Simulation summary

- WMoO<sub>4</sub> (P-6m2): LDA (remark: without LO-TO splitting) ω<sub>max</sub>(Γ) 747 1/cm
- TiO2 (Pnma): PBEsol+U theoretical direct band gap 3.430 eV [experiment: TiO2 (anatase, I41/amd): smallest direct gap 3.5 eV]
- Ga2AlBAs4 (P3m1), -1.5% uniaxial strain along [1-100]: GFN1-xTB (tight binding) mean atomic volume 20.5 A^3/atom
- BaPbAsI (Pmm2): rev-vdW-DF2 ΔH<sub>f</sub> -0.78 eV per atom